DFT results

When a Li₂BaAs(011) slab in #59 is calculated with r2SCAN+rVV10, the surface energy is 0.52 J m⁻². We ran r2SCAN+rVV10 on a 3R-niobium disulfide(0001) slab and found that its surface energy is 0.19 J m⁻². We ran r2SCAN meta-GGA on a (101) slab of strontium zinc silicate (Sr₂ZnSi₂O₇) in #113 and found that its surface energy is 0.98 J m⁻². We ran r2SCAN+rVV10 on a Sc₄N(110) slab in #15 and found that its surface energy is 1.49 J m⁻². When a PrAgSn(202̄3) slab in #186 is calculated with r2SCAN meta-GGA, the surface energy is 1.12 J m⁻². When the (101) surface of K4Au8Ga in C2/m is calculated with r2SCAN meta-GGA, the surface energy is 0.49 J m⁻². We ran r2SCAN meta-GGA on a SrPd₂Ag₃(112̄1) slab in #191 and found that its surface energy is 1.01 J m⁻². We ran r2SCAN+rVV10 on a (100) slab of thallium metavanadate (TlVO₃) in #57 (remark: perhaps lowered by a distortion) and found that its surface energy is 0.35 J m⁻². We ran r2SCAN meta-GGA on a Fe₄Co(312) slab in #87 and found that its surface energy is 2.78 J m⁻². When the (102) surface of LiZn2AlSe4 in I-42m is calculated with r2SCAN meta-GGA, the surface energy is 0.50 J m⁻². When a CoNiAs₂(101̄0) slab in #164 is calculated with r2SCAN meta-GGA, the surface energy is 0.94 J m⁻². When a Ni₂Ga(101̄1) slab in #194 (non-spin-polarized) is calculated with r2SCAN meta-GGA, the surface energy is 1.98 J m⁻². We ran r2SCAN meta-GGA on the (111) surface of Sc3Ni2 in P-1 (no spin) and found that its surface energy is 1.36 J m⁻². When a Sr₅Sn₂Bi(101) slab in #140 is calculated with r2SCAN+rVV10 (remark: perhaps lowered by a distortion), the surface energy is 0.73 J m⁻². We ran r2SCAN meta-GGA on an AcCu₂Zn₉(210) slab in #141 and found that its surface energy is 1.25 J m⁻². We ran r2SCAN+rVV10 on a (001) slab of zinc aluminum telluride (ZnAl₂Te₄) in #121 and found that its surface energy is 0.48 J m⁻². We ran r2SCAN meta-GGA on an ordered Cd₀.₂Zn₀.₈O(310) slab in #36 and found that its surface energy is 1.08 J m⁻². When a Pr₂CoGa₄Si₂(001) slab in #139 (non-spin-polarized) is calculated with r2SCAN meta-GGA, the surface energy is 0.80 J m⁻². When a Rb₃GeTe₃(010) slab in #15 is calculated with r2SCAN+rVV10, the surface energy is 0.28 J m⁻². We ran r2SCAN+U+rVV10 on a CuCdVO₄(111) slab in #63 and found that its surface energy is 0.92 J m⁻². When the (10-11) surface of Nb2PtAl3 in P63/mmc is calculated with r2SCAN+rVV10, the surface energy is 2.57 J m⁻². We ran r2SCAN meta-GGA on an ordered KBr₀.₅Cl₀.₅(213̄4) slab in #166 and found that its surface energy is 0.22 J m⁻². When a Cd₃Zn₁₂RuSe₁₆(110) slab in #121 is calculated with r2SCAN meta-GGA, the surface energy is 0.68 J m⁻². When a Ca₂ZnIrO₆(111) slab in #14 is calculated with r2SCAN meta-GGA, the surface energy is 1.19 J m⁻². We ran r2SCAN meta-GGA on an Y₅Sn₃(101̄2) slab in #193 and found that its surface energy is 1.05 J m⁻². When a La₄N₃F(010) slab in #65 is calculated with r2SCAN+rVV10, the surface energy is 0.92 J m⁻². When an orthorhombic lanthanum indate(001) slab is calculated with r2SCAN+rVV10, the surface energy is 1.44 J m⁻². When a Ti₅CuSb₃(0001) slab in #193 is calculated with r2SCAN+rVV10, the surface energy is 1.68 J m⁻². We ran r2SCAN meta-GGA on a Mg₇Hg₄Zn₄GeS₁₆(001) slab in #82 and found that its surface energy is 0.50 J m⁻². We ran r2SCAN meta-GGA on a V₉Fe₃Ga₄(101̄) slab in #6 and found that its surface energy is 2.32 J m⁻². When an YAg₃Te₃(101̄1) slab in #148 is calculated with r2SCAN meta-GGA, the surface energy is 0.34 J m⁻². When a Ca₂Ga₂Se₂S₃(11̄1) slab in #1 is calculated with r2SCAN meta-GGA (remark: perhaps lowered by a distortion), the surface energy is 0.34 J m⁻².